DFT results

When Li3TaO4 in I-42m (on the lattice of Li3VO4) is calculated with PET-OMat-S (machine-learned potential), the lowest ω_opt(Γ) (< 0 if imaginary) is 240.3 1/cm.
When ordered Zr2In0.5Al0.5 in P-6m2 is calculated with WC (remark: doubtful: it includes the strain energy of another functional's geometry), the formation energy is -0.32 eV per atom.
We ran HSE06+D3(BJ) on Ti2SSe2Te in P3m1 and found that its calculated band-gap energy is 0.00 eV.
When Li2HgPbTe4 in I-42m is calculated with PBEsol, the incompressibility is 26 GPa.
We ran r²SCAN on HgGa4Bi4Te in R3m (on the lattice of HgGa4Sb4Te) and found that its mean NN distance is 2.666 angstrom and its average Bi-site bond length (4 nearest neighbors) is 2.682 angstrom.
When Fr2MgZnI6 in P-3m1 is calculated with PET-MAD-S 1.6+D3(BJ) (machine-learned potential), the atomic volume is 39.6 Å3/atom.
We ran r²SCAN on HfScTi2P2 in P4mm and found that its calculated band-gap energy is 0.00 eV.
We ran rMS-RPBEl on Ag2Hg2P2Se5S3 in P1 and found that its hole effective mass mh* harmonically averaged over directions is 0.698 m0.
When CGeSi6 in R3m is calculated with r²SCAN, the atomic volume is 17.6 Å3/atom.
We ran optB86b-vdW on MgBi2Te4 in R-3m and found that its calculated band-gap energy is 0.55 eV.
We ran HSE06 on W6IrAl in Pm-3 and found that its calculated band-gap energy is 0.00 eV.
When ScGaAl2N4 in P3m1 (-1% uniaxial strain along [0001]) is calculated with PBEsol, the calculated lowest direct band-gap energy E_dir is 3.111 eV.
We ran HSE06 on Sc2InYN4 in P2/m and found that its atomic volume is 12.4 Å3/atom.
We ran HSE06 on Cd3ZnSe3Te in Cm (at 3 GPa) and found that its maximum first-shell bond length around selenium is 2.645 angstrom and its volumetric strain is -5.345 %.
When SrReF6 in R-3 is calculated with PBEsol, the Voigt–Reuss–Hill shear modulus is 7.99 GPa, the modulus of elasticity (Hill average) is 16.21 GPa, the elastic stiffness coefficient c11 is 16.41 GPa, the elastic stiffness coefficient c12 is -6.93 GPa, the elastic stiffness coefficient c13 is 4.68 GPa and the elastic stiffness coefficient c33 is 19.95 GPa.
We ran SOGGA11 on W2GaP in P4mm and found that its average DOS within approximately ±0.2 eV of the Fermi level is 0.256 states/eV per atom and its Fermi velocity averaged over the Fermi surface is 3.856 10⁵ m/s.